Ba$_{3}$Ga$_{2}$Al$_{2}$ (Immm) was studied in r²SCAN, where its nearest neighbours (Ga–Al) equals 2.59 Å, its nearest neighbours (Ba–Al) equals 3.52 Å and its nearest neighbours (Ba–Ga) equals 3.61 Å. Within r²SCAN+rVV10, C$_{20}$H$_{16}$ClNO (P-1) is found to have a mean Bader basin volume (C) of 10.3 Å³, a mean Bader basin volume (H) of 5.9 Å³, a mean Bader basin volume (O) of 16.7 Å³, a mean Bader basin volume (N) of 12.3 Å³ and a mean Bader basin volume (Cl) of 31.9 Å³.